Simulation summary

In experiments on Ag (Fm-3m), the mean surface energy is 1.13 J/m². With DFT-r2SCAN, we obtain for the (101̄2) face of 4H hexagonal Ag a γ_surf of 0.97 J m⁻².
With DFT-r2SCAN, we obtain for the (001) face of AuNi (space group P4/nmm) a γ_surf of 0.95 J m⁻².
With r2SCAN+rVV10, we obtain for the (001) face of Ga₉Mg₃Ni₂ (space group Immm) (NSP calculation) a γ_surf of 0.99 J m⁻².
Calculations on the (1̄11) face of B₇CuF₃₂Ga₈ (space group P1) with DFT-r2SCAN (remark: perhaps lowered by a distortion) yield a γ_surf of 0.10 J m⁻².
With DFT-r2SCAN, we obtain for the (101̄2) face of AgBaBi (space group P6₃/mmc) a γ_surf of 0.56 J m⁻².
With DFT (LDA), we obtain for the (0001) face of Ga₂Sb₂Te₅ (space group P3̄m1) a γ_surf of 0.16 J m⁻².
Calculations on the (201̄) face of Bi₅Cd₂Ga (space group Cm) with r2SCAN+rVV10 yield a γ_surf of 0.37 J m⁻².
With DFT-r2SCAN, we obtain for the (110) surface of MnCo7 (space group Fm-3m) a γ_surf of 2.63 J m⁻².
Calculations on the (111) face of In₂SnY (space group P4/mmm) with DFT-r2SCAN yield a γ_surf of 0.55 J m⁻².
With DFT-r2SCAN, we obtain for the (110) face of Ir₃LiTi₂ (space group P4/mmm) a γ_surf of 2.23 J m⁻².
Calculations on the (113) face of InLa₂Tl (space group P4/mmm) with DFT-r2SCAN yield a γ_surf of 0.86 J m⁻².
With r2SCAN+U+rVV10, we obtain for the (311̄) face of La₄O₈Sn (space group C2/m) (remark: perhaps lowered by a distortion) a γ_surf of 0.94 J m⁻².
With DFT-PBEsol, we obtain for the (101̄1) face of GaN₂Zr₄ (space group P6₃/mmc) a γ_surf of 1.89 J m⁻².
With DFT-r2SCAN, we obtain for the (101̄0) face of LuO₃Y (space group P6₃/mmc) a γ_surf of 1.10 J m⁻².
Calculations on the (112̄0) face of Au₂Gd₃In₃ (space group P6̄2m) with r2SCAN+rVV10 yield a γ_surf of 1.26 J m⁻².
With DFT-r2SCAN, we obtain for the (102) face of BeGa₂GeN₄ (space group I4̄2m) a γ_surf of 2.15 J m⁻².